DFT results

Within PET-OMat-S (machine-learned potential), Cs2AuH5 (I4mm) is found to have a formation energy from the elements of -0.19 eV per atom.
La2Cu (I4/mcm) was studied in r2SCAN meta-GGA, where its formation energy from the elements equals -0.05 eV per atom.
Within HSE06 hybrid DFT, ordered Ga<sub>0.625</sub>Al<sub>0.375</sub>As (R3m) is found to have a formation energy from the elements of -0.53 eV per atom.
ordered PbS<sub>0.5</sub>SeTe<sub>0.5</sub> (P3m1) was studied in HSE06 hybrid DFT (remark: doubtful: it includes the strain energy of another functional's geometry), where its formation energy from the elements equals -0.07 eV per atom.
Ag<sub>2</sub>ZnSnS<sub>4</sub> (I-42m) was studied in vdW-DF3-opt2, where its formation energy from the elements equals -0.45 eV per atom.
Within GGA-PBEsol, PbMgSeTe (R3m) is found to have a formation energy from the elements of -0.71 eV per atom.
Within r2SCAN meta-GGA, ordered GaAs<sub>0.4</sub>Sb<sub>0.6</sub> (Imm2) is found to have a formation energy from the elements of -0.30 eV per atom.
Within PET-MAD-S 1.6 (machine-learned potential), MoZn (P2<sub>1</sub>/m) is found to have a formation energy from the elements of 0.01 eV per atom.
Within HSE06+D3(BJ), C2H3CuClN (P21/m) is found to have a formation energy from the elements of -0.10 eV per atom.
Within GAM, ZrPd2In (P63/mmc) is found to have a formation energy from the elements of -0.44 eV per atom.
WPt2 (Immm) was studied in GGA-PBEsol, where its formation energy from the elements equals -0.37 eV per atom.
Cu2HgGeS2Te2 (C2) was studied in optB88-vdW, where its formation energy from the elements equals -0.26 eV per atom.